Computed values

1. Te2O5 (P21): DFT (r2SCAN) m*_DOS,e 1.48 mₑ, m*e along the lightest axis 0.56 mₑ, effective electron mass mn* in the direction of largest mass 4.29 mₑ, energy separation to the next conduction band at the CBM 2.23 eV, m*_DOS,h 5.31 mₑ, hole effective mass in the lightest direction 2.18 mₑ
2. BaPd2P4 (I4/mmm): DFT (r2SCAN) net spin moment 0.0 Bohr magnetons per atom
3. Li2SiN2 (I-42d): DFT (r2SCAN) ΔEf -1.1 eV/atom
4. Ru2MoB5 (P-6m2): time-dependent LDA energy loss at the strongest EEL peak by time-dependent density functional theory 26.7 eV
5. WLiSbO6 (Pbcn): r²SCAN+rVV10 mass density 7.05 g/cm^3, energy above the lowest-energy combination of other phases 32 meV per atom, cohesive energy (E_coh) 5.40 eV/atom
6. CdAu2Y2 (P4/mbm): PBEsol, at 300 K with vibrations atomic volume at 300 K with phonon contributions (PBEsol) 22.91 A^3/atom
7. AlNaSi2O6 (P43212), window: 770 1250: DFT (r2SCAN) frequency of the strongest IR mode between 770 and 1250 cm⁻¹ 992 cm-1, maximum IR mode intensity (770–1250 cm⁻¹) 1844 km/mol per formula unit, total IR intensity per unit volume between 770 and 1250 cm⁻¹ 35.04 km/mol per Å³, fraction of the full-spectrum IR intensity in the strongest line between 770 and 1250 cm⁻¹ 27 %, highest Γ-point phonon frequency without LO–TO splitting 1152 cm-1
8. MnLiSb (P63mc): r²SCAN+rVV10, averaged at 300 K direction-averaged hole mass 1.19 mₑ
9. LiBeB (P21/m): anisotropic Eliashberg theory in PBEsol Tc obtained by solving the anisotropic Eliashberg equations 0.0 K
10. MgTi2O10As2 (P21/c): r²SCAN with independent particles and HSE06's gap independent-particle electronic dielectric constant 3.53, Abbe's number 32.7, polarization anisotropy of the absorption onset 0.13 eV, α(589 nm) 0.00 per μm
11. ZnAuC3N3 (Ima2): PBE0 DFT-PBE0 energy gap Eg 6.05 eV
12. Cr3BiS6 (C2/m): r²SCAN+rVV10 mass density 4.51 g/cm^3, energy above the lowest-energy combination of other phases 35 meV per atom, cohesive energy (E_coh) 4.10 eV/atom